Calculated properties

With r2SCAN+rVV10, we obtain for the (001) surface of In2SnSe4 (space group C2/m) (ending in half a plane of SnSe2 over In) a mean of the two principal surface stresses (tension positive) of 0.6 N/m.

With r2SCAN meta-GGA, we obtain for an orthorhombic Ca3Cu2O5(011) slab (space group Immm, No. 71) (top layer half a plane of O, then Cu, O and Ca, from the bulk band edges) an E_vac − E_CBM of 4.05 eV.